First-principles data

Q: What does r2SCAN+SOC give for orthorhombic intermetallic HfAuIn (space group Cmcm) (remark: doubtful: it includes the strain energy of another functional's geometry)?
A: The formation energy from the elements is -0.39 eV/atom.

Task: estimate the HSE06 hybrid DFT result for the (010) surface of orthorhombic HgZn2S3 (mercury zinc sulfide) (space group Fdd2) (11.7 Å film).
Answer: IP 6.54 eV